First-principles data

Calculations on Ge2SnTe2Ti (P4mm) (+1.2% axial strain in the [001] direction) with PBEsol yield a unit cell dimension a of 3.822 Å, a c lattice constant of 9.027 Å, a density ρ of 7.142 g/cm^3, a mean NN distance of 2.863 Å, a minimum distance from Sn to its nearest neighbors of 3.022 Å and a maximum distance from Sn to its first-shell neighbors of 3.114 Å.
With PET-OMAD-S (machine-learned potential), we obtain for ordered Na0.5Li0.5BeSb (P-3m1) (+3.6% axial strain in the [11-20] direction) a V/N of 19.7 A^3/atom.
With r2SCAN-L, we obtain for GaPd6Y (P4/mmm) a calculated energy band gap of 0.00 eV.
Calculations on Sr2ThCu2S5 (C2/m) with r2SCAN yield a hole conductivity effective mass (directional harmonic mean) of 0.753 m_e.
Calculations on GePbTe3 (P-31m) with r2SCAN+rVV10 yield a density of states within about 0.4 eV of the Fermi energy of 0.466 states/eV per atom and a largest normal-mode wavenumber at the simulation cell's Brillouin-zone center of 262.2 cm^-1.
With r2SCAN, we obtain for AsCu3Se4 (P-43m) a density of states within about 0.2 eV of the Fermi energy of 0.370 states/eV per atom.
With GW (G0W0@HSE06), we obtain for Ba2LaTaO6 (C2/m) (-3% biaxial strain in the (001) plane) a calculated energy band gap of 5.33 eV.
Calculations on chalcopyrite MgSiP2 (I-42d) (+2% uniaxial strain along [100]) with r2SCAN yield a minimum optical phonon frequency ω_min at the Γ point (imaginary modes negative) of 134.7 cm^-1, a lattice thermal conductivity at 300 K, averaged over x, y and z of 24.88 W m-1 K-1, a κ_L perpendicular to c at 300 K of 25.48 W m-1 K-1, a κ_L along the c axis at 300 K of 23.69 W m-1 K-1 and a mean κ_lat of the monoisotopic crystal at T = 300 K of 25.45 W m-1 K-1.
Calculations on InN4Sc2Y (P4mm) with HSE06 yield a V/N of 12.5 A^3/atom.
Calculations on Al5InAs6 (P-31m) (-1% uniaxial strain along [1-100]) with PET-OMat-S (machine-learned potential) (remark: without LO-TO splitting) yield a highest-frequency Γ mode without LO–TO splitting of 284 cm^-1.
With TASK, we obtain for CaMgSe2 (C2/m) a hole conductivity effective mass (directional harmonic mean) of 0.527 m_e.
With PBEsol, we obtain for AsVZr (I4/mmm) (remark: without LO-TO splitting) a highest-frequency Γ mode without LO–TO splitting of 309 cm^-1.
With PBEsol, we obtain for Hf2Mo (P-3m1) (remark: without LO-TO splitting) a highest-frequency Γ mode without LO–TO splitting of 168 cm^-1.
With r2SCAN, we obtain for ordered Zr0.5Ti0.5PtSi (P-4m2) (-2.4% biaxial (100) strain at constant perpendicular cell length) a mean NN distance of 2.526 Å, a minimum distance from Pt to its nearest neighbors of 2.491 Å and a maximum distance from Pt to its first-shell neighbors of 2.614 Å.
Calculations on ordered BaSn0.5Ge0.5 (Amm2) ((001) plane strained biaxially by +0.75%) with HSE06 yield a calculated energy band gap of 0.00 eV.
With GFN1-xTB (tight binding), we obtain for ordered Si0.5Ge0.125Sn0.375 (Pmm2) (at 2 GPa) (remark: without LO-TO splitting) a highest-frequency Γ mode without LO–TO splitting of 500 cm^-1.
Calculations on Cd5Hg2S6Se (Imm2) with HSE06 yield a unit cell dimension a of 4.196 Å, a cell length b of 4.196 Å, a c lattice constant of 41.51 Å, a density ρ of 5.610 g/cm^3, a mean NN distance of 2.562 Å and a minimum distance from Se to its nearest neighbors of 2.640 Å.
Calculations on CdZn5S5Se (P3m1) with r2SCAN-L yield a ΔE_f of -0.87 eV atom⁻¹.
Calculations on CaO6Sb2Ti (R3) with PBEsol+U (remark: doubtful) yield an electron effective mass m* of 1.51 m_e.
With PET-MAD-S 1.6 (machine-learned potential), we obtain for Al3CuIr2Zr3 (P-62m) a bulk modulus B_0 of 142 GPa.
Calculations on Al2SSe2 (Imm2) (same cell size and shape as Ga2SSe2) with PBEsol yield a minimum optical phonon frequency ω_min at the Γ point (imaginary modes negative) of 85.50 cm^-1.
With OFR2, we obtain for Cs2AgRhH6 (P-3m1) a calculated E_g^dir of 2.783 eV.
With PET-OMAD-S (machine-learned potential), we obtain for B33 HfPt (Cmcm) (remark: without LO-TO splitting) a highest-frequency Γ mode without LO–TO splitting of 155 cm^-1.
With PET-MAD-S 1.6 (machine-learned potential), we obtain for AuCl2Cs4H (P2/m) (+1% axial strain in the [010] direction) an E_strained − E_unstrained of 0.165 meV/atom and a longitudinal stress in uniaxial tension (+) or compression (−) of 0.126 GPa.